Calculated properties

- Al2O3(0001) [R-3c]/HfS2(0001) [P-3m1]: r2SCAN+rVV10 with HSE06 band edges valence offset (film less substrate) -0.637 eV, conduction offset (film less substrate) 5.71 eV
- Pm-3m CsCl(110) on Fm-3m Cs2SnCl6(110): r2SCAN+rVV10 with HSE06 band edges valence offset (film less substrate) 1.50 eV, conduction offset (film less substrate) 4.17 eV
- NbBO4(100) [I41/amd]/ZnGeP2(101) [I-42d]: r2SCAN+rVV10 with HSE06 band edges valence offset (film less substrate) -3.65 eV, conduction offset (film less substrate) -1.22 eV
- CaMg2N2(0001) [P-3m1]/LuVO4(100) [I41/amd]: r2SCAN+rVV10 with HSE06 band edges valence offset (film less substrate) 3.56 eV, conduction offset (film less substrate) 2.44 eV
- RuSi(110) [P213]/BAs(110) [F-43m]: r2SCAN+rVV10 with HSE06 band edges valence offset (film less substrate) 0.457 eV, conduction offset (film less substrate) -0.601 eV
- RuAl2(111) [Fddd]/MoSe2(0001) [P63/mmc]: r2SCAN+rVV10 with HSE06 band edges valence offset (film less substrate) 1.26 eV, conduction offset (film less substrate) 0.457 eV
- PtP2(100) [Pa-3]/InGaAs2(100) [P-4m2] [zincblende (110)], fit 4: r2SCAN+rVV10 with HSE06 band edges valence offset (film less substrate) -0.463 eV, conduction offset (film less substrate) 0.735 eV
- Fm-3m BaS(100) on P-3m1 Tm2O2S(0001): r2SCAN+rVV10 with HSE06 band edges (remark: 4f levels left out) valence offset (film less substrate) 0.406 eV, conduction offset (film less substrate) -0.661 eV
- Ge2ON2(110) [Cmc21]/GaAs(110) [F-43m]: r2SCAN+rVV10 with HSE06 band edges valence offset (film less substrate) -2.72 eV, conduction offset (film less substrate) 0.430 eV
- Fm-3m KF(100) on Fm-3m BaSe(100): r2SCAN+rVV10 with HSE06 band edges valence offset (film less substrate) -4.24 eV, conduction offset (film less substrate) 1.49 eV
- R-3m KPrO2(0001) on Fd-3m Ge(111): r2SCAN+rVV10 with HSE06 band edges (remark: 4f levels left out) valence offset (film less substrate) -0.918 eV, conduction offset (film less substrate) 3.44 eV
- Rb2Te(111) [Fm-3m]/SrZn2P2(0001) [P-3m1], fit 2: r2SCAN+rVV10 with HSE06 band edges valence offset (film less substrate) -0.848 eV, conduction offset (film less substrate) 0.227 eV